First-principles data

orthorhombic LaYAl2O6 (Imm2), uniaxial strain ∥ [001]: -4.5%
functional: HSE06@PBE
calculated band gap: 6.07 eV